DFT results

DD-r²SCAN predicts that a S–vacancy defect pair (S_{C}–V_{C}) in cubic diamond (C) (in its lowest form at each charge) has a relaxation volume in charge state 0 of 1.1 Å³, a slope of the defect formation energy versus biaxial strain in the (001) plane (tensile positive) for charge state 0 of -56 meV/%, a rate of change of the formation energy with uniaxial-stress tensile strain along [110], q = 0, lowest value over orientations of -195 meV/% and a strain sensitivity of the defect formation energy under [110] uniaxial tensile stress, signed maximum over orientations (q = 0) of 140 meV/%.
HSE06-D3(BJ)//r²SCAN+rVV10 predicts that the etch step (*Ge)2GeBr2 + HF(g) → (*Ge)GeBr2F + *GeH (HF breaking the Ge-Ge back bond; once the site has reacted with 1 Br2) on mono-Br-terminated Ge(111), one Br per top-layer Ge (1.25 nm² cell) (remark: r2SCAN+rVV10 missed its lab check on barriers; a barrierless path may exist; a higher saddle may lie on the way; an adsorbed atom starts beneath the surface; includes the strain of a crowded layer; its electronic state is in doubt; other bonds change too; the path was followed in a higher electronic state; the saddle covers only a later part of the step; the saddle covers only part of the step) has a reverse reaction barrier of 0.47 eV.